Simulation summary

We ran RPBE on the Σ59 (553)[1-10] symmetric tilt CSL boundary in Au (fcc) (remark: not checked against measurements) and found that its work of separation into two free surfaces is 0.82 J m⁻².
When the Be + Fe system (two neutral atoms in free space) (lowest state found, V(r)/(Z_1Z_2e²/4πε_0r)) is calculated with scalar-relativistic r2SCAN (remark: not checked against measurements), the screening function of the repulsive pair potential at 0.1 Å is 0.505, the screening function of the repulsive pair potential at 0.125 Å is 0.442, the screening function of the repulsive pair potential at 0.15 Å is 0.389, the screening function of the repulsive pair potential at 0.2 Å is 0.302, the screening function of the repulsive pair potential at 0.25 Å is 0.233 and the screening function of the repulsive pair potential at 0.3 Å is 0.182.